DFT results

B1 LaN by PBE → isotropic shear modulus μ (Hill approximation) 67.53 GPa, modulus of elasticity (Hill average) 171.2 GPa, elastic stiffness constant C11 205.4 GPa, elastic stiffness constant C12 81.51 GPa, elastic stiffness constant C44 71.51 GPa, polycrystalline Poisson's ratio ν (Hill average) 0.268